Calculated properties

formula  space group  theory  highest zone-centre vibrational wavenumber excluding the longitudinal-optical (LO) shift [1/cm]  min. optical phonon freq. [1/cm]  rms vibrational wavenumber [1/cm]
AlCoLiSi  F-43m  r2SCAN  520  244  327